{"compound": "CHA-type SiO2 at 270 K and 2 bar", "system": "20% Xe in Kr, emptied to 0.02 bar", "method": "VASP (PBE-D3)", "delta loading [mmol/g]": 0.558, "desorption percentage [%]": 24.4}